When an O atom (bonded to 3 In and 1 Zn; 3.15 Å from the defect) at an O vacancy (charge +2; the missing O was bonded to 1 In and 2 Zn; nearest metals Zn at 2.0 Å, Zn at 2.1 Å, In at 2.3 Å, Zn at 3.2 Å and In at 3.6 Å) in a-InZnO (In:Zn = 5:1) is calculated with HSE06 on r²SCAN geometries (remark: such values missed their lab check; a learned potential made the glass), the NQCC C_Q for ¹⁷O is 5.47 MHz.